Q: What does r²SCAN with semicore states give for an O atom (bonded to 2 In and 2 Zn at 1.97 to 2.19 Å) in melt-quenched amorphous InGaZnO₄ (quench rate 270 K/ps) (defect-free, melt-quenched sample 2) (remark: such values missed their lab check; a learned potential made the glass)?
A: The quadrupole coupling C_Q of ¹⁷O is -2.43 MHz.